Relaxed structures from a DFT study of Ga on Zr's site next to a vacancy of O in ZrO2 (P21/c); on the O site with 3 Zr at a mean 2.09 Å

They can include metastable forms, forms that only their symmetry keeps from distorting, and reference structures, such as a clean host or a free molecule. Many lattices were held, and may come from another functional. Learned potentials proposed many of the starting structures, and made any amorphous part.

A supercell with the defect (1 Ga, 95 O and 47 Zr atoms, net moment 1 μB), relaxed in HSE06:
143
Lattice="-4.2917 -10.4497 -5.2508 4.2917 -10.4497 5.2508 -11.1685 5.2249 5.2802" pbc="T T T"
Zr -3.409 -10.272 -3.771
O -4.948 -9.12 -2.783
O -4.493 -6.574 -2.498
O -4.505 -11.793 -2.442
O -2.598 -4.258 -1.855
O -2.61 -14.778 -1.831
O -7.767 -9.554 -1.839
O -2.624 -9.554 -1.849
Zr -6.061 -10.668 -1.512
Zr -6.073 -5.474 -1.523
Zr -3.808 -13.291 -1.076
Zr -8.971 -8.067 -1.088
Zr -3.803 -8.069 -1.112
O -2.095 -17.396 -0.795
O -7.257 -12.153 -0.781
O -2.105 -12.164 -0.776
O -12.434 -6.912 -0.755
O -7.265 -6.945 -0.774
O -2.113 -6.919 -0.782
O -0.203 -19.733 -0.217
O -5.377 -14.411 -0.108
O -0.219 -14.41 -0.124
O -10.534 -9.172 -0.107
O -5.372 -9.18 -0.129
O -0.234 -9.175 -0.129
O -10.537 -3.956 -0.103
O -5.389 -3.967 -0.121
O -0.251 -3.976 -0.115
O -10.083 -6.497 0.143
O -4.931 -6.494 0.137
O -4.931 -11.721 0.159
O -3.037 -3.484 0.734
O -3.042 -13.969 0.804
O -8.191 -8.748 0.794
O -3.041 -8.74 0.789
O -13.373 -3.518 0.808
O -8.2 -3.516 0.804
Zr -1.339 -18.083 1.089
Zr -6.496 -12.838 1.121
Zr -1.338 -12.839 1.105
Zr -11.655 -7.618 1.122
Zr -6.49 -7.612 1.117
Zr -1.333 -7.618 1.105
Zr -11.66 -2.387 1.126
Zr -6.507 -2.379 1.124
Zr -1.306 -2.419 1.171
Zr -4.248 -15.459 1.539
Zr 0.911 -15.45 1.518
Zr -9.396 -10.224 1.547
Zr -4.243 -10.225 1.536
Zr 0.909 -10.234 1.536
Zr -9.405 -5.005 1.545
Zr -4.232 -4.993 1.529
Zr 0.92 -5.005 1.52
Zr -4.236 0.214 1.526
O -2.535 -16.595 1.84
O -2.532 -11.348 1.847
O -2.534 -6.119 1.841
O -7.702 -0.889 1.85
O -2.526 -0.906 1.805
O -7.694 -11.354 1.864
O -12.847 -6.129 1.867
O -7.699 -6.139 1.863
O -0.673 -14.351 2.502
O -5.807 -14.33 2.516
O -10.961 -9.105 2.526
O -5.805 -9.101 2.514
O -0.64 -9.12 2.507
O -10.966 -3.876 2.525
O -5.801 -3.876 2.502
O -0.645 -3.892 2.523
O -5.809 1.344 2.512
O -5.36 -17.017 2.766
O -10.504 -11.781 2.768
O -5.359 -11.787 2.779
O -0.204 -11.808 2.768
O -10.514 -6.561 2.779
O -5.358 -6.556 2.774
O -0.209 -6.578 2.757
O -10.527 -1.327 2.78
O -5.367 -1.334 2.756
O -3.48 -14.784 3.427
O -8.611 -14.744 3.408
O 1.691 -9.563 3.43
O -8.619 -9.526 3.43
O -3.474 -9.543 3.425
O -8.626 -4.311 3.421
O -3.456 -4.299 3.396
O -8.646 0.928 3.434
Zr -6.926 -15.898 3.747
Zr -1.773 -10.671 3.739
Zr -1.766 -5.458 3.74
Zr -6.927 -5.441 3.747
Zr -6.947 -0.195 3.735
Zr -12.067 -10.674 3.752
Zr -6.922 -10.67 3.758
Zr -12.088 -5.443 3.75
Zr -12.079 -0.216 3.764
Zr 0.398 -13.326 4.146
Zr -9.826 -13.296 4.17
Zr -4.68 -13.286 4.169
Zr -9.824 -8.052 4.18
Zr -4.684 -8.061 4.173
Zr 0.497 -8.077 4.153
Zr -9.838 -2.835 4.172
Zr -4.675 -2.827 4.154
Zr -9.891 2.461 4.193
O -2.965 -12.165 4.477
O -8.129 -12.148 4.499
O -8.143 -6.892 4.529
O -2.977 -6.927 4.478
O -8.134 -1.7 4.473
O -1.087 -9.19 5.134
O -6.232 -3.954 5.125
O -6.241 -9.179 5.154
O -10.942 -11.737 5.402
O -5.794 -11.722 5.407
O -0.625 -11.735 5.379
O -10.944 -6.495 5.415
O -5.796 -6.501 5.421
O -0.637 -6.499 5.387
O -10.939 -1.279 5.409
O -5.791 -1.259 5.383
O -10.941 3.817 5.522
O -3.902 -8.739 6.049
O 1.237 -8.728 6.048
O -3.903 -3.515 6.036
O -9.06 -8.735 6.062
O -9.051 -3.533 6.054
O -9.056 1.696 6.061
Zr -7.355 -2.366 6.347
Zr -7.376 -7.577 6.424
Zr -2.196 -7.619 6.364
Zr -5.117 -10.204 6.808
Zr -5.098 -5.009 6.793
O -8.564 -11.344 7.124
O -3.401 -6.134 7.109
O -8.553 -0.905 7.113
O -8.584 -6.148 7.225
O -6.679 -3.838 7.731
O -6.678 -9.058 7.789
O -6.252 -6.46 8.083
Ga -7.741 -5.141 8.745
